[RPBE//rev-vdW-DF2] transfer of SiH2 from adsorbed cyclo[C(CH2CH3)(SiH2)CHCHCHCH] to the (Ni,Si)-terminated (111) face of NiSi to leave an adsorbed EtCp ligand (remark: a lower path, on which other bonds change too, may exist): barrier height from the adsorbed reactant to the transition state = 0.73 eV
[r2SCAN+rVV10//rev-vdW-DF2] elementary step Ta(NH)Cl3(ad) → TaCl3(ad) + NH(ad) on ε-TaN(10-11) terminated by N atoms (remark: the same calculation in rev-vdW-DF2 missed its lab check; the saddle has no imaginary mode on a rigid slab; the barrier may be too low, as DFT didn't follow the whole path): barrier height from the adsorbed reactant to the transition state = 0.70 eV
[RPBE//rev-vdW-DF2] loss of one hydrogen atom from CH3* to give CH2* + H* on Mo(110) precovered with CH3 at 7.1 per nm², 1.12 nm² cell: barrier height from the adsorbed reactant to the transition state = 0.63 eV, coverage-induced shift of the transition-state energy from its clean-surface value, both relative to the gas phase = 0.93 eV
[RPBE//rev-vdW-DF2] reaction Mo((CH3)3CN)* → Mo* + (CH3)3CN* on Si-terminated tetragonal MoSi2(112) (remark: a much lower path may exist): barrier height from the adsorbed reactant to the transition state = 1.94 eV
[RPBE//rev-vdW-DF2] reaction C2H2* → 2 CH* on Si-terminated C54-TiSi2(111): barrier height from the adsorbed reactant to the transition state = 1.39 eV, TS energy vs. gas-phase reactant = -0.46 eV
[r2SCAN+rVV10//rev-vdW-DF2] RuF5* dissociation to RuF4* + F* at the (0001) surface of ruthenium (remark: the same calculation in rev-vdW-DF2 missed its lab check): barrier height from the adsorbed reactant to the transition state = 0.39 eV, TS energy vs. gas-phase reactant = -4.52 eV
[rev-vdW-DF2] dissociation of adsorbed CH2NH into CH2N* and H* on Si-terminated NbSi2(10-12) (remark: this method missed its lab check; the surface itself rearranges): barrier height from the adsorbed reactant to the transition state = 0.87 eV, TS energy vs. gas-phase reactant = -1.05 eV
[rev-vdW-DF2] carbon-depositing step CCHCHCC* → CHCHCC* + C* on mixed aluminum/cobalt-terminated CoAl(110) (remark: this method missed its lab check): barrier height from the adsorbed reactant to the transition state = 1.64 eV